First-principles data

ScSnZn (#62) / PET-MAD-S 1.6 (machine-learned potential) (remark: without LO-TO splitting) / maximum zone-center phonon frequency (no LO-TO splitting): 219 cm⁻¹
Ca2O3Zn (#71) / LDA+U (remark: without LO-TO splitting) / maximum zone-center phonon frequency (no LO-TO splitting): 482 cm⁻¹
CdHg2SSe2 (#36) / PET-OMAD-S (machine-learned potential) (remark: without LO-TO splitting) / maximum zone-center phonon frequency (no LO-TO splitting): 269 cm⁻¹
Cs2S4Sn2Sr (#12) / PBEsol (remark: without LO-TO splitting) / maximum zone-center phonon frequency (no LO-TO splitting): 291 cm⁻¹
BaCoLa2 (#160) / r2SCAN (remark: without LO-TO splitting) / maximum zone-center phonon frequency (no LO-TO splitting): 143 cm⁻¹
Ge2Hf2Ta (#127) / PBEsol (remark: without LO-TO splitting) / maximum zone-center phonon frequency (no LO-TO splitting): 280 cm⁻¹
Cs2H6Si (#225) / PBEsol (remark: without LO-TO splitting) / maximum zone-center phonon frequency (no LO-TO splitting): 1745 cm⁻¹
CrMn2Ni (#225) / MEAM (force field) (remark: without LO-TO splitting) / maximum zone-center phonon frequency (no LO-TO splitting): 271 cm⁻¹
AsScTe (#62) / PBEsol (remark: without LO-TO splitting) / maximum zone-center phonon frequency (no LO-TO splitting): 249 cm⁻¹
BRh6Sc2 (#225) / MACE-MPA-0 (machine-learned potential) (remark: without LO-TO splitting) / maximum zone-center phonon frequency (no LO-TO splitting): 554 cm⁻¹
Ca6PdAu5 (Cmmm) / PBEsol (remark: without LO-TO splitting) / maximum zone-center phonon frequency (no LO-TO splitting): 215 cm⁻¹
Ag2LaZn (#166) / PET-OMAD-S (machine-learned potential) (remark: without LO-TO splitting) / maximum zone-center phonon frequency (no LO-TO splitting): 154 cm⁻¹
Mg2RhZr (#99) / PBEsol (remark: without LO-TO splitting) / maximum zone-center phonon frequency (no LO-TO splitting): 270 cm⁻¹
Sc6SiTe5 (#12) / PBEsol (remark: without LO-TO splitting) / maximum zone-center phonon frequency (no LO-TO splitting): 369 cm⁻¹
AgMg6Pt5 (#10) / PET-OMAD-S (machine-learned potential) (remark: without LO-TO splitting) / maximum zone-center phonon frequency (no LO-TO splitting): 352 cm⁻¹
Ac2CsF7 (#65) / PET-MAD-S 1.6 (machine-learned potential) (remark: without LO-TO splitting) / maximum zone-center phonon frequency (no LO-TO splitting): 438 cm⁻¹